Simulation summary

Calculations on Ni$_2$SnTe$_2$ (P6$_3$/mmc) with r2SCAN+rVV10 yield a bulk modulus B of 58 GPa.
Calculations on La2Ir2Si2C (C2/m) with r2SCAN yield a bulk modulus B of 109 GPa.
Calculations on KAg$_3$Se$_2$ (C2/m) with r2SCAN yield a bulk modulus B of 33 GPa.
With r2SCAN, we obtain for Mg2ZnO3 (Cc) a bulk modulus B of 133 GPa.
Calculations on CoRu3 (Pmmn) with r2SCAN yield a bulk modulus B of 292 GPa.
Calculations on RbZn(HSeO$_3$)$_2$Br (P2/c) with r2SCAN yield a bulk modulus B of 27 GPa.
With r2SCAN, we obtain for TiNbIn (P6$_3$/mmc) a bulk modulus B of 138 GPa.
Calculations on C12H16NiO2S8 (P-1) with r2SCAN+rVV10 yield a bulk modulus B of 12 GPa.
With r2SCAN+rVV10, we obtain for CaMnSi (P4/nmm) a bulk modulus B of 60 GPa.
With r2SCAN+U, we obtain for Cu$_3$Mn$_2$F$_{12}$·12H$_2$O (P$\bar{1}$) a bulk modulus B of 36 GPa.
Calculations on K$_3$PO$_3$S (R3c) with r2SCAN yield a bulk modulus B of 31 GPa.
With r2SCAN, we obtain for CuCrHfS$_4$ (Cm) a bulk modulus B of 66 GPa.
Calculations on Nb$_3$O$_5$ (Cc) with r2SCAN yield a bulk modulus B of 166 GPa.
With r2SCAN, we obtain for LaAuGa$_4$ (P2$_1$/m) a bulk modulus B of 77 GPa.
With r2SCAN+U, we obtain for BiFeO$_4$ (Cmmm) a bulk modulus B of 177 GPa.
With r2SCAN, we obtain for MgIr$_2$In$_2$ (Immm) a bulk modulus B of 140 GPa.